Calculated properties

Ga monomer on bare GaAs(110) by r²SCAN+rVV10 → distance to the nearest Ga atom (at the easiest hop's saddle) 2.69 Å, height above the clean surface's outermost atom (at the easiest hop's saddle) 1.27 Å, Bader charge (at the easiest hop's saddle) 0.33 e, magnitude of its Hirshfeld spin moment (at the easiest hop's saddle) 0.40 μB